First-principles data

SrVHTeO6 [P2_1/c], temp. 300 K by r²SCAN => median lifetime of the phonons responsible for heat conduction along the easiest heat-flow direction 4.5 ps
CsMn(CN)3 [Fm-3m], temp. 600 K by r²SCAN => median phonon lifetime (heat-carrying modes) 0.78 ps
CsFeMo2O8 [P-3], temp. 300 K by r²SCAN+U => median lifetime of the phonons responsible for heat conduction along the easiest heat-flow direction 1.7 ps
AgFe(SeO4)2 [C2/m], temp. 300 K by r²SCAN+U => median lifetime of the phonons responsible for heat conduction along the easiest heat-flow direction 0.99 ps
Fe2(HPO3)3 [P63/m], at 300 K by r²SCAN+U => τ_median of heat carriers along the axis of smallest κ 25 ps
CaB2O4-I, temp. 300 K by r²SCAN => median lifetime of the phonons responsible for heat conduction along the easiest heat-flow direction 1.1 ps